r2SCAN molecular dynamics predicts that the recoil ejection of Mo from the surface of bare Mo(100) (kick along the outward normal to the Mo atom, which has 9 Mo-Mo bonds to the surface and is outermost, 0.79 nm² cell at 0 K, one trajectory after a recoil of 6.766 eV) has an increase in potential energy at t = 15.36 fs of 1.15 eV, an increase in potential energy at t = 32.39 fs of 2.43 eV, an increase in potential energy at t = 48.56 fs of 3.36 eV, an increase in potential energy at t = 71.17 fs of 4.29 eV, an increase in potential energy at t = 98.31 fs of 5.05 eV and an increase in potential energy at t = 125.39 fs of 5.50 eV.